r²SCAN+rVV10 predicts that Hf₃InN (space group No. 63) has a formation energy per atom of -1.01 eV atom⁻¹. the study of a defect (r²SCAN, against HSE06's band edges) predicts that N on O's site in AgMoO2(PO4) (space group P21/c) has a ΔE_f of the defect at midgap under optimal growth conditions for its formation of 3.37 eV. r²SCAN gives Ni₂GaGe₃ (space group No. 115) a K_0 of 122 GPa. r²SCAN predicts that La₁₇Sn₆ReO₃₆ (space group No. 1) has a density of 6.05 g/cc, an energy relative to competing phases of 147 meV per atom and an E_coh per atom of 6.28 eV atom⁻¹.